Computed values

Calculations on the reaction O-H* + Y(MeCp)3 → O-Y(MeCp)2* + MeCpH (Y(MeCp)3 = tris(methylcyclopentadienyl)yttrium) at a full inhibitor layer of butanethiol (bound by BuSH + OH* → C4H9S* + H2O; 3.3 per nm²) on amorphous HfO2 with 6.7 OH per nm² (1.19 nm² cell) with r²SCAN+rVV10 (remark: a spectator ligand has slipped on or left its metal; a surface atom is drawn up, over an unknown barrier; an unconfirmed saddle; one patch of a glass that a learned potential made) yield a Bader charge of the reacting O atom at the transition state of -1.25 e, a Bader charge of the reacting H atom at the transition state of 0.38 e, a Bader charge of the reacting Y atom at the transition state of 2.02 e and a Bader charge of the reacting C atom at the transition state of -0.22 e.